{"compound": "double perovskite Cs2NaSbCl6", "space_group": "Fm-3m", "system": "neutral Na interstitial, 30-atom cell, from the pure elements", "method": "r2SCAN", "defect formation energy [eV]": -0.18}
{"compound": "rhombohedral ZnO", "space_group": "R3m", "system": "(11-20)-oriented surface, 8.1 Å thick film", "method": "Tersoff (force field)", "surface formation energy [J/m^2]": 0.64}
{"compound": "monoclinic CrInScF6", "space_group": "C2", "system": "(100)-oriented surface, 8.7 Å thick film", "method": "PBEsol", "electron affinity (EA) [eV]": 3.43}
{"compound": "orthorhombic Ba3Ge4", "space_group": "Immm", "system": "(100)-oriented surface, 4.2 Å thick film", "method": "PBEsol", "workfunction [eV]": 2.88}
{"compound": "tetragonal CuHf3", "space_group": "P4/mmm", "system": "Zr-for-Hf substitution (13-fold site), substituted fraction x = 1/24", "method": "r2SCAN+rVV10", "mean density of states in a window of roughly ±0.4 eV centred on EF [states/eV per atom]": 0.863}
{"compound": "Y2SbTe", "space_group": "R-3m", "system": "(11-20) surface, 4.3 Å film", "method": "PET-OMat-S (machine-learned potential)", "surface formation energy [J/m^2]": 0.78}
{"compound": "MgSnO2", "space_group": "Fmm2", "system": "neutral Sn vacancy (site 2 of 2), 36-atom cell", "method": "PBEsol", "net spin magnetisation per cell [Bohr magnetons]": 2, "maximum spin magnetic moment on a single atom [Bohr magnetons]": 0.117}
{"compound": "monoclinic ordered SnS1.5Se0.5", "space_group": "C2/m", "system": "two-dimensional crystal, 2L", "method": "PBEsol+D3", "electron affinity (EA) [eV]": 5.24}